formula, symmetry, system, functional, substitutional energy [eV]
WMoS2Te2, P21/m, "bismuth dopant on a molybdenum site (Bi_Mo), 1-in-4 replacement", r2SCAN+D3(BJ), 3.5
Ta2W3TiC6, P4mm, "nitrogen dopant on a carbon site (N_C) (next to 4 Ta and 2 W), 1-in-24 replacement", DFT (PBEsol), -0.9